Computed values

Calculations on a short-circuited capacitor of (100)-oriented tetragonal Hf0.5Zr0.5O2 (space group P42/nmc) with (110)-oriented iridium electrodes (8 cation planes thick, ordered alloy, clamped to the polar phase's lattice, pseudocubic indices, fourfold axis in the plane along the polar phase's long axis, fcc Ir strained to fit the film, abrupt single-domain model) with PBEsol with a finer k-mesh on r2SCAN+rVV10 geometries (remark: not checked against measurements) yield a relative energy (same capacitor with a polar film = 0) of 50 meV per formula unit.
With HSE06 on r2SCAN geometries, we obtain for an O atom (bonded to 4 Zn at 1.92 to 2.13 Å) in amorphous mixed oxide of indium, gallium and zinc in the atomic proportions 1:1:4 (no defects, quench #5) (remark: such values missed their lab check; a learned potential made the glass) a ¹⁷O NMR quadrupolar coupling parameter C_Q of 2.31 MHz.
Calculations on the band of the skeletal bend at Si bonded to four O (mixed with the Si-O stretch of O bonded to C and Si; torsion of OH bonded to Si; one mode per cell) at the reacting site after the step O-H* + Si(nPr)(OMe)3 → O-Si(OMe)3* + C3H8 on α-cristobalite SiO2(101) with a single-silanol density of 4.9 nm⁻² (computational cell 1.6 nm² in area) with r2SCAN+rVV10 (remark: the product may have lower forms) yield a proportion of the band due to the named motion of 24 %.
With rev-vdW-DF2, we obtain for subsurface hydrogen occupying an interstitial position in Cu(100) (least tightly bound of 6 adsorbed H per cell (10.2 per nm²), incorporated at its most favorable site 2.15 to 4.3 Å into the slab, with the others kept on the surface) (remark: metastable, as a structure with another adatom moved lies lower) a Δz of H from the topmost clean-surface atoms (positive outward) of -3.41 angstrom, a d_min(H–Cu) of 1.79 angstrom, a distance from H to its nearest H neighbor in the adlayer of 5.38 angstrom and a q_Bader(H) of -0.22 e.
Calculations on the reaction Ta((CH3)3CN)(N(CH3)2)2N* + H* → Ta((CH3)3CN)(N(CH3)2)N* + HN(CH3)2* on N-terminated ε-TaN(10-11) with rev-vdW-DF2 (remark: this method puts whole depositions too far uphill) yield an energy change of the surface reaction, each species adsorbed on its own of -0.08 eV.
With RPBE, we obtain for Rh Σ5 (001) twist GB (fcc) with In (0.72 nm² per solute atom) (remark: the same calculation in r2SCAN missed its lab check) an E_seg at the most favorable segregation site, relative to a substitutional site in bulk Rh (negative if bound) of -0.64 eV.
Calculations on an extra Y atom in amorphous phosphosilicate with eight Si per P (charge state +3, averaged over the lowest-energy site in each cell) with r2SCAN meta-GGA (remark: the glass is a bond-switching model) yield a q_Bader(Y) of 2.37 e and a total spin moment of the cell of 0.0 μ_B.
Calculations on an In atom (neighbours O at 2.09, 2.13 and 2.15 Å; H at 2.02 Å; nearest metal Zn at 2.96 Å; 1.73 Å from the defect) with the most spin in its sphere at an O vacancy with one H 2.7 Å away (charge 0; as H on metal; the missing O was bonded to 3 In; the metals nearest to the vacant site are In at 1.7 Å, Zn at 2.4 Å, In at 2.5 Å, Zn at 2.5 Å and Zn at 3.2 Å) in amorphous oxide of In and Zn in the atomic ratio 2:1 with HSE06 on r2SCAN geometries (remark: not checked against measurements; a learned potential made the glass; the structure isn't a minimum in HSE06; it may ionize in a larger cell; this method's Ga and In couplings were 30 to 70% too small in two measured radicals; the isotropic part lacks core polarization; this form is never the stable one in HSE06) yield an isotropic hyperfine constant A_iso of ¹¹⁵In of 3493 MHz, a smallest-magnitude principal value of the ¹¹⁵In hyperfine tensor of 3375 MHz, a ¹¹⁵In HFCC (intermediate-magnitude principal component) of 3385 MHz and a principal value of A(¹¹⁵In) with the largest magnitude of 3719 MHz.
With r2SCAN on HSE06 geometries, we obtain for Ti on Hf's site next to interstitial H in HfZrO4 (space group Pc) (polar orthorhombic phase, Hf and Zr in alternate (001) planes, charge -2, spin 1/2, about C1 symmetry, nucleus: Zr with 7 O at 2.05 to 2.25 Å, 3.42 Å from the atom with the most spin) (remark: hardly checked against measurements for such a metal; the isotropic part is numerically unsure by about 3 MHz; the isotropic part lacks core polarization; in a test radical the isotropic part was over 25% off the all-electron value) a ⁹¹Zr isotropic hyperfine coupling constant of -3.50 MHz.
With r2SCAN meta-GGA, we obtain for cubic platinum dialuminide (space group Fm-3m) (C1 (fluorite) structure, hydrostatic pressure held at 4 GPa, pulled along [111] with the remaining stresses relaxed to that hydrostatic state, stress and strain zeroed after pressurization) (remark: past the first instability in r2SCAN) a relative change in volume ΔV/V_0 under 15% tensile strain of 3.0 %, a relative change in volume ΔV/V_0 under 17.5% tensile strain of 3.4 %, a relative change in volume ΔV/V_0 under 20% tensile strain of 3.9 %, a relative change in volume ΔV/V_0 under 22.5% tensile strain of 4.7 %, a relative change in volume ΔV/V_0 under 25% tensile strain of 5.5 % and a relative change in volume ΔV/V_0 under 27.5% tensile strain of 6.5 %.
Calculations on an additional ruthenium atom in the amorphous CaMgSi2O6 matrix (total charge +3, E_F halfway between the band edges, sample mean over cells with the metal at each cell's lowest-energy site) with PBEsol on r2SCAN geometries (remark: not checked against measurements; a learned potential made the glass) yield a heat of solution relative to bulk Ru of 4.44 eV and a solution energy relative to a free Ru atom of -3.32 eV.
Calculations on the (Hf_Al–C_Al) defect complex in α-aluminum(III) oxide (space group R-3c) (charge +2, atom: C with 3 O at 1.30 Å, part of the defect) with r2SCAN ΔSCF (remark: such values missed their lab check) yield an initial-state contribution to the C 1s core-level shift relative to substitutional C on the Al site in charge state +1 of 0.26 eV.